compound, case, theory, remark, intrinsic-atomic-orbital (IAO) charge of C (ground state) [e]
SiO2 on the polar faces of 4H-SiC (model 4), "C atom (bonded to 3 Si at 1.96 to 1.97 Å; 0.0 Å from the defect's centre; 0.4 Å into the amorphous SiO2 from the interface at the Si face (0001) of 4H-SiC) at a C dangling bond (backed by three Si, a C adatom on the hollow site) (charge 0; spin moment 1 μB; 0.4 Å into the amorphous SiO2 from the interface at the Si face (0001) of 4H-SiC) in a stack", DFT-HSE06, one small model of the interface, -0.68